When the [CuF(H2O)5]²⁺ complex in water (octahedral, triplet) is calculated with ωB97M-V/SMD//B3LYP-D4 with 12 explicit outer waters (remark: a species often fell apart among outer waters), the net IAO charge on the outer-sphere waters is 0.81 e. We ran ωB97M-V/SMD//B3LYP-D4 with 12 explicit outer waters on the [Y(C2H3O2)2(H2O)5]⁺ cation in water (tricapped trigonal prismatic, singlet, ligand bound by 4 carboxyl O; ligand, in any protonation state: acetate) and found that its net IAO charge on the outer-sphere waters is 0.18 e. When aqueous [Bi(NH2OH)(OH)(H2O)5]²⁺ (capped octahedral, singlet, ligand bound by 1 amine N, protonated at O on N; ligand, in any protonation state: hydroxylamine) is calculated with ωB97M-V/SMD//B3LYP-D4 with 12 explicit outer waters, the net IAO charge on the outer-sphere waters is 0.41 e. We ran ωB97M-V/SMD//B3LYP-D4 with 12 explicit outer waters on aqueous [Sb(H2PO4)2(OH)(H2O)] (seesaw, singlet, ligand bound by 2 phosphoryl O, protonated at phosphoryl O ×4; ligand, in any protonation state: phosphate) and found that its net IAO charge on the outer-sphere waters is 0.19 e. We ran ωB97M-V/SMD//B3LYP-D4 with 12 explicit outer waters on the [Pt(C3H3O4)(H2O)3]⁺ cation in water (square planar, singlet, ligand bound by 1 carboxyl O, protonated at carboxyl O; ligand, in any protonation state: malonate) and found that its net IAO charge on the outer-sphere waters is 0.52 e. We ran ωB97M-V/SMD//B3LYP-D4 with 12 explicit outer waters on TeO2F2²⁻ (aq) (seesaw, singlet) and found that its net IAO charge on the outer-sphere waters is -0.59 e. We ran ωB97M-V/SMD//B3LYP-D4 with 12 explicit outer waters on aqueous [Fe(C6H12NO4)(H2O)2]²⁺ (octahedral, sextet, ligand bound by 2 alcohol OH, 1 amine N and 1 carboxyl O, protonated at coordinated alcohol O ×2; ligand, in any protonation state: bicinate) and found that its net IAO charge on the outer-sphere waters is 0.58 e. When aqueous [WO2(C2H4NO2)(OH)2]⁻ (octahedral, singlet, ligand bound by 1 O on N and 1 carbonyl O, protonated at amide N; ligand, in any protonation state: acetohydroxamate) is calculated with ωB97M-V/SMD//B3LYP-D4 with 12 explicit outer waters, the net IAO charge on the outer-sphere waters is -0.22 e. We ran ωB97M-V/SMD//B3LYP-D4 with 12 explicit outer waters on aqueous [SbOF3(OH)2]²⁻ (octahedral, singlet) (remark: a structure keeps a stray imaginary mode) and found that its net IAO charge on the outer-sphere waters is -0.45 e. When the triply charged cation [Cr(NH2OH)2(H2O)4]³⁺ in water (octahedral, quartet, ligand bound by 2 O on N, protonated at amine N ×2; ligand, in any protonation state: hydroxylamine) is calculated with ωB97M-V/SMD//B3LYP-D4 with 12 explicit outer waters, the net IAO charge on the outer-sphere waters is 0.70 e. We ran ωB97M-V/SMD//B3LYP-D4 with 12 explicit outer waters on aqueous [Ru(C2H4NO2)2(OH)(H2O)] (octahedral, doublet, ligand bound by 2 amine N and 2 carboxyl O; ligand, in any protonation state: glycinate) and found that its net IAO charge on the outer-sphere waters is 0.00 e. When aqueous [Pd(C2H3N3)2(H2O)2]²⁺ (square planar, singlet, ligand bound by 2 ring N, protonated at ring N ×2; ligand, in any protonation state: 1,2,4-triazole) is calculated with ωB97M-V/SMD//B3LYP-D4 with 12 explicit outer waters, the net IAO charge on the outer-sphere waters is 0.49 e. When the [Ce(C6H5O7)(H2O)5]⁺ cation in water (dodecahedral, singlet, ligand bound by 1 alcohol O and 2 carboxyl O, protonated at carboxyl O; ligand, in any protonation state: citrate) is calculated with ωB97M-V/SMD//B3LYP-D4 with 12 explicit outer waters, the net IAO charge on the outer-sphere waters is 0.39 e. We ran ωB97M-V/SMD//B3LYP-D4 with 12 explicit outer waters on aqueous [Ru(C2H3O2)(OH)(H2O)4] (octahedral, singlet, ligand bound by 1 carboxyl O; ligand, in any protonation state: acetate) and found that its net IAO charge on the outer-sphere waters is -0.06 e. When the [Hf(C9H6NO)(OH)(H2O)5]²⁺ complex in water (dodecahedral, singlet, ligand bound by 1 phenolic O and 1 ring N; ligand, in any protonation state: 8-hydroxyquinolinate) is calculated with ωB97M-V/SMD//B3LYP-D4 with 12 explicit outer waters, the net IAO charge on the outer-sphere waters is 0.53 e. We ran ωB97M-V/SMD//B3LYP-D4 with 12 explicit outer waters on aqueous [Bi(NH2OH)2(H2O)6]³⁺ (dodecahedral, singlet, ligand bound by 2 O on N, protonated at amine N ×2; ligand, in any protonation state: hydroxylamine) and found that its net IAO charge on the outer-sphere waters is 0.69 e.